DFT results

Q: What does GGA-PBE give for the barium titanium oxide Ba3TiO5 (#140) (ε_biax = -0.5% in the (110) plane)?
A: The perpendicular strain ε⊥ along the (110) normal is 0.455 %.

Q: What does GGA-PBEsol give for tetragonal rutile SnO2 (ε_biax = -1.2% in the (110) plane)?
A: The perpendicular strain ε⊥ along the (110) normal is 0.469 %.

Task: estimate the GGA-PBE result for ordered Hg0.5Zn0.5Te (#115) (ε_biax = -1.5% in the (110) plane).
Answer: perpendicular strain ε⊥ along the (110) normal 1.852 %

Q: What does r²SCAN give for ScSi2NbO8 (#119) (ε_biax = -1.2% in the (110) plane)?
A: The perpendicular strain ε⊥ along the (110) normal is 1.349 %.